r2SCAN predicts that orthorhombic InAuPd₁₄ (space group Amm2) has an intraband plasma frequency of 4.14 eV, an RMS Fermi velocity of 2.99 ×10⁵ m/s, a product of resistivity and mean free path of 10.7 ×10⁻¹⁶ Ω m², a minimum plasma frequency of 3.26 eV, a maximum plasma frequency of 4.69 eV and a resistivity × MFP along the best axis of 8.50 ×10⁻¹⁶ Ω m².
r2SCAN+rVV10 predicts that monoclinic LaTlSiSe₄ (space group P2₁) has an average QTAIM atomic volume of Tl of 31.0 Å3, an average QTAIM atomic volume of La of 22.0 Å3, an average QTAIM atomic volume of Si of 7.8 Å3 and an average QTAIM atomic volume of Se of 34.4 Å3.